With r²SCAN+U, we obtain for I₆Pu₂Tl [P3̄1m] a magnetic polarization J of 0.30 T.

With r²SCAN+U, we obtain for MgO₉V₄ [P4/n] a maximum spin moment within an atomic sphere of 0.71 μB and an altermagnetic stabilisation energy, min E_other − min EAM of -0.1 meV per magnetic atom.

Calculations on AgO₃Pd₂ [P3̄m1] with r²SCAN shifted to the HSE06 gap yield a calculated absorption onset energy minus bandgap of 0.34 eV, a threshold energy for direct absorption of 10 per micrometer of 1.94 eV, a direct-transition absorption coefficient α(589 nm) of 21 per μm and a theoretical maximum power conversion efficiency of a 0.5 μm thick solar cell from direct absorption of 23.7 %.

Calculations on BBe₂F₂FrO₃ [R32] with r2SCAN yield a B 2p PDOS per atom integrated over occupied states of 1.1, a boron 2p band centre (filled states only, valence band top at zero) of -3.94 eV, an O 2p PDOS per atom integrated over occupied states of 5.0, an oxygen 2p band centre (filled states only, valence band top at zero) of -2.57 eV, a F 2p PDOS per atom integrated over occupied states of 5.7 and a fluorine 2p band centre (filled states only, valence band top at zero) of -1.93 eV.

Calculations on YCuAu4Zn2 [R-3m] with r2SCAN yield a real part of the relative permittivity at 633 nm of -18 and an imaginary relative permittivity (2nk) at 633 nm of 14.

Calculations on Br₆CeSb [C2/m] with r²SCAN+rVV10 yield a magnetic moment per atom of 0.12 μB/atom.

Calculations on LiTlY2S4 [Cmcm] with r2SCAN yield a mean Li Bader volume of 3.2 Å³, a mean Tl Bader volume of 29.8 Å³, a mean Y Bader volume of 14.7 Å³ and a mean S Bader volume of 31.5 Å³.

Calculations on Al₅Ti [Cmmm] with r2SCAN yield an ε″ (interband, 0.5 eV) of 77, an ε″ (interband, 0.75 eV) of 51, an ε″ (interband, 1 eV) of 55, an ε″ (interband, 1.25 eV) of 51, an ε″ (interband, 1.5 eV) of 36 and an ε″ (interband, 2 eV) of 31.

With r2SCAN, we obtain for Ag₂Y₅ [C2/c] a ρλ along the worst axis of 63.6 ×10⁻¹⁶ Ω m².

With r2SCAN, we obtain for CaGeO₈P₂ [C2/m] an average electron effective mass of 0.75 m₀.

With r²SCAN with spin–orbit coupling, we obtain for CuIn₃P₂S₂ [P4̄m2] a spin-orbit split-off energy of 0.059 eV, a SOC-induced valence-band spin splitting of 31 meV, a k-linear spin-splitting coefficient of the valence band of 0.38 eV Å, a spin-orbit-induced spin splitting in the conduction band of 0.00 meV and a CB spin-splitting coefficient α of 0.12 eV Å.

With r2SCAN, we obtain for Co₂Ir₃Rh₅ [C2/m] an ωp of 5.07 eV, a root mean square (RMS) electron velocity on the Fermi surface of 3.45 ×10⁵ m/s, a product of resistivity and mean free path of 7.37 ×10⁻¹⁶ Ω m², a lowest plasma frequency ωp of 3.80 eV, an ωp,max of 6.66 eV and a ρλ along the most favorable axis of 4.61 ×10⁻¹⁶ Ω m².

With r²SCAN+rVV10, we obtain for BiLa₃N [P6₃/mmc] an average Bader charge of La of 1.18 e, an average Bader charge of Bi of -1.80 e and an average Bader charge of N of -1.75 e.

Calculations on GdO₈RbS₂ [P2/c] with r2SCAN yield a shortest S–O distance of 1.45 Å, a shortest Gd–O distance of 2.31 Å and a shortest Rb–O distance of 2.99 Å.

With r2SCAN, we obtain for B₄Ru₄Tm [I4₁/acd] a shortest B–B bond length of 1.79 Å, a shortest Ru–B distance of 2.12 Å and a shortest Tm–Ru distance of 2.89 Å.

With r2SCAN, we obtain for AsBi₂Pd₈ [P4/mmm] a shortest Pd–As distance of 2.51 Å, a shortest Pd–Pd bond length of 2.88 Å and a shortest Pd–Bi distance of 2.90 Å.

Calculations on K2Cu3RuF12 [C2] with r2SCAN yield a calculated min. direct gap of 0.69 eV.

Calculations on HfInPd [P6̄2c] with r2SCAN yield a perceptual lightness L* of 79, a CIELAB a* (+ red, − green) of -4, a color parameter b* of 5 and a chroma C* of 6.

Calculations on CaO₁₂P₃TaTi [R3c] with r²SCAN+U yield a modulus of the titanium nuclear quadrupole coupling e²Qq/h of 53.6 MHz, a frequency of the uppermost Ti NQR line of 11.5 MHz, a Vzz(Ta) of -27.5 ×10²¹ V/m², an electric field gradient asymmetry η at the tantalum nucleus of 0.01, a modulus of the tantalum nuclear quadrupole coupling e²Qq/h of 2106 MHz and a frequency of the uppermost Ta NQR line of 451 MHz.

With r²SCAN+rVV10, we obtain for C10H19NO [P21] an effective electron mass in the b direction of 1.5 m₀, an effective mass of electrons at an angle of 6° to the crystallographic a axis of 2.0 m₀ and a conduction-band effective mass at 6° from the normal to the (001) plane of 8.5 m₀.

With r2SCAN, we obtain for LiO₆P₂Rb [Fdd2] a conduction-band density-of-states effective mass of 0.53 m₀, a Nc at room temperature of 9.7e+18 per cm³, a CB1–CB2 separation of 1.38 eV, an effective mass (holes) of 25 m₀, a density-of-states mass md* for holes of 9.7 m₀ and an effective density of states in the valence band at room temperature of 7.6e+20 per cm³.

Calculations on ZrNi5P2 [Immm] with r2SCAN yield a ρλ along the worst axis of 14.3 ×10⁻¹⁶ Ω m².

With r2SCAN, we obtain for Mn₂Ni₄Zn₃ [P3̄m1] an ωp of 5.71 eV, a root mean square (RMS) electron velocity on the Fermi surface of 6.37 ×10⁵ m/s, a product of resistivity and mean free path of 11.0 ×10⁻¹⁶ Ω m², a lowest plasma frequency ωp of 5.25 eV, an ωp,max of 5.93 eV and a ρλ along the most favorable axis of 10.5 ×10⁻¹⁶ Ω m².

With r²SCAN+rVV10, we obtain for AsSeSi₂Th₄ [I4/mmm] an As 4s PDOS per atom integrated over occupied states of 1.4, an arsenic 4s band centre (filled states only, Fermi level at zero) of -10.98 eV, an As 4p PDOS per atom integrated over occupied states of 3.6, an arsenic 4p band centre (filled states only, Fermi level at zero) of -3.14 eV, a Se 4p PDOS per atom integrated over occupied states of 4.3 and a selenium 4p band centre (filled states only, Fermi level at zero) of -4.85 eV.